- niobium monoarsenide in #109, unsupported 0.68-nm-thick nanosheet with (112) faces, made, thickness: 6 atomic layers, surfaces: nonequivalent, top termination: Nb: r2SCAN meta-GGA (remark: not checked against measurements; magnetic here, unlike the bulk, perhaps spuriously) excess energy with respect to bulk at 0 K 0.596 eV atom⁻¹, excess energy normalized by the nominal surface area at 0 K 1.83 J/m2
- rhodium aluminide in #221, isolated [100] nanowire with a diameter of 0.95 nm, made, modeled as a periodic Al8Rh8 cell of 16 atoms: r2SCAN meta-GGA (remark: not checked against measurements) excess energy with respect to bulk at 0 K 0.814 eV atom⁻¹, excess energy normalized by the nominal surface area at 0 K 2.35 J/m2
- tungsten monocarbide in #187, isolated [2-1-10] nanowire with a diameter of 1.54 nm, made, modeled as a periodic W26C26 cell of 52 atoms: PBEsol on rescaled r2SCAN geometries (remark: not checked against measurements) excess energy with respect to bulk at 0 K 0.758 eV atom⁻¹, excess energy normalized by the nominal surface area at 0 K 4.51 J/m2
- Rh in Fm-3m, free-standing 0.27 nm thick (110) film, 2 atomic layers: r2SCAN meta-GGA (remark: not checked against measurements) excess energy with respect to bulk at 0 K 1.358 eV atom⁻¹, excess energy normalized by the nominal surface area at 0 K 2.13 J/m2
- NiAl in Pm-3m, free-standing 3 nm thick (100) film, 21 atomic layers, both faces Al-terminated: r2SCAN meta-GGA (remark: not checked against measurements) energy per atom relative to the bulk crystal at 0 K (excess atoms referenced to Al metal) 0.072 eV atom⁻¹, nominal-area surface energy γ (0 K, excess atoms at the chemical potential of bulk Al metal) 1.49 J/m2
- titanium disilicide in #70, unsupported 0.64-nm-thick nanosheet with (001) faces, made, 3-atomic-layer slab, axes chosen so that a < b < c: PBEsol on rescaled r2SCAN geometries (remark: not checked against measurements) excess energy with respect to bulk at 0 K 0.585 eV atom⁻¹, excess energy normalized by the nominal surface area at 0 K 2.16 J/m2
- Pd2Si in P-62m, free-standing 0.32 nm thick (11-20) film, 5 atomic layers, unlike faces with the top one Pd-terminated and cut 0.44 Å above the next Pd layer: RPBE on rescaled r2SCAN geometries (remark: not checked against measurements) excess energy with respect to bulk at 0 K 0.664 eV atom⁻¹, excess energy normalized by the nominal surface area at 0 K 1.19 J/m2
- AlIr in #221, isolated [111] nanowire with a diameter of 0.96 nm, made, modeled as a periodic Al14Ir14 cell of 28 atoms: PBEsol on rescaled r2SCAN geometries (remark: not checked against measurements) excess energy with respect to bulk at 0 K 0.927 eV atom⁻¹, excess energy normalized by the nominal surface area at 0 K 2.66 J/m2